MgCd$_{7}$SSe$_{7}$ (P3m1, no. 156)
functional: WC
conduction-band effective mass: 0.08 m₀

RbPCl6 (C2/m)
functional: HSE12
conduction-band effective mass: 0.94 m₀

Br6 Li2 Th1 (P-31m, No. 162)
functional: r²SCAN+D3(BJ)
remark: doubtful
conduction-band effective mass: 8.13 m₀

Ba$_{4}$Zn$_{3}$HgAs$_{4}$ (P1, no. 1)
functional: r2SCAN meta-GGA
conduction-band effective mass: 0.46 m₀

Y$_{2}$O$_{2}$Te (P$\bar{3}$m1, no. 164)
functional: DFT (PBEsol)
conduction-band effective mass: 0.61 m₀

K$_{2}$CaCdP$_{2}$ (P$\bar{4}$m2, no. 115)
functional: DFT (PBEsol)
conduction-band effective mass: 0.15 m₀

CuHg$_{2}$InTeS$_{3}$ (P1, no. 1)
functional: HSE06 hybrid DFT
conduction-band effective mass: 0.08 m₀

MnCr$_{2}$S$_{4}$ (P$\bar{1}$, no. 2)
functional: r2SCAN meta-GGA
remark: doubtful
conduction-band effective mass: 0.88 m₀

Sr$_{2}$AlAsO$_{6}$ (Fm$\bar{3}$m, no. 225)
functional: LDA+U
conduction-band effective mass: 0.33 m₀

CaGeF$_{6}$ (Fm$\bar{3}$m, no. 225)
functional: vdW-DF2
conduction-band effective mass: 0.74 m₀

BaMgSO (Cmcm, no. 63)
functional: DFT (PBEsol)
conduction-band effective mass: 0.49 m₀

MgCdZnO$_{3}$ (P2$_{1}$/m, no. 11)
functional: r2SCAN meta-GGA
conduction-band effective mass: 0.24 m₀

Zn5SSe3Te (Imm2)
functional: r2SCAN meta-GGA
conduction-band effective mass: 0.14 m₀

Fr2KLuI6 (Fm-3m)
functional: r2SCAN meta-GGA
remark: doubtful
conduction-band effective mass: 0.98 m₀

In$_{3}$Ga$_{2}$B$_{2}$P$_{7}$ (R3m, no. 160)
functional: MS1
conduction-band effective mass: 0.21 m₀

Ca$_{2}$AlNbO$_{6}$ (I4/m, no. 87)
functional: r2SCAN meta-GGA
conduction-band effective mass: 1.35 m₀

KLiTe (P$\bar{6}$m2, no. 187)
functional: WC
conduction-band effective mass: 0.25 m₀

BeZn$_{4}$STe$_{4}$ (I$\bar{4}$, no. 82)
functional: PBEsol+D3(BJ)
conduction-band effective mass: 0.12 m₀

VSn$_{2}$I$_{6}$ (C2/m, no. 12)
functional: rVV10
remark: doubtful
conduction-band effective mass: 1.42 m₀

Al5As2Sb3 (R3m)
functional: DFT (PBEsol)
conduction-band effective mass: 0.10 m₀

SnHgSeTe (P6$_{3}$mc, no. 186)
functional: MS1
remark: doubtful
conduction-band effective mass: 0.31 m₀

Fr$_{2}$CaCl$_{4}$ (I4/mmm, no. 139)
functional: MS0
conduction-band effective mass: 0.41 m₀

Sn2OBr2 (C2/m)
functional: optB86b-vdW
conduction-band effective mass: 0.50 m₀

CsKNb2O6 (R3m)
functional: optPBE-vdW
conduction-band effective mass: 1.69 m₀

Cd$_{5}$OS$_{4}$ (I$\bar{4}$m2, no. 119)
functional: r²SCAN+D3(BJ)
conduction-band effective mass: 0.14 m₀

YInW$_{2}$O$_{8}$ (P$\bar{3}$m1, no. 164)
functional: DFT (PBEsol)
remark: doubtful
conduction-band effective mass: 1.44 m₀

GeSi$_{9}$ (Imm2, no. 44)
functional: r2SCAN meta-GGA
remark: doubtful
conduction-band effective mass: 0.27 m₀

CsK$_{2}$Tl$_{2}$H$_{5}$ (C2/m, no. 12)
functional: r2SCAN meta-GGA
conduction-band effective mass: 0.47 m₀

CdHfN2 (I41/amd)
functional: DFT-LDA
conduction-band effective mass: 0.23 m₀

Ni$_{2}$Cl$_{5}$F$_{3}$ (Cm, no. 8)
functional: r2SCAN meta-GGA
remark: not the ground state; doubtful
conduction-band effective mass: 0.31 m₀

InGaS$_{2}$ (C2/c, no. 15)
functional: TASK
conduction-band effective mass: 0.30 m₀

Sr$_{2}$HfTe$_{4}$ (Pbam, no. 55)
functional: AM05
conduction-band effective mass: 0.40 m₀